* bare Co(0001), surface Co atom (bonded to 9 Co, and to 2 F of the adsorbate; 0.2 Å above the adsorbate-free surface's top heavy atom; one of 2 alike) beside the adsorbed product of the step MoF6 → MoF5* + F*, coverage 1.19 per nm²: r2SCAN ΔSCF on r2SCAN+rVV10 geometries (remark: its lab check passed, but had no case like this; the product may have lower forms; about the mean of a spin-split line) Co 2p3/2 chemical shift referenced to the substrate's own Co 2p3/2 line -0.09 eV, initial-state part of BE(Co 2p3/2) − BE(substrate Co 2p3/2) -0.18 eV, core-hole screening contribution to the Co 2p3/2 BE shift relative to the substrate signal 0.09 eV
* bare CoSi2(111), ending in a Si-Co-Si trilayer, surface Co atom (bonded to 7 Si, and to Cl of the adsorbate; 0.5 Å below the adsorbate-free surface's top heavy atom) beside reacted WCl5 (split into Cl2W (on Co and Si), 2 × Cl (on Si) and Cl (on Co and Si)), coverage 0.91 per nm²: PBEsol ΔSCF on r2SCAN+rVV10 geometries (remark: its lab check passed, but had no case like this; other products may be lower) Co 2p3/2 chemical shift referenced to the substrate's own Co 2p3/2 line -0.19 eV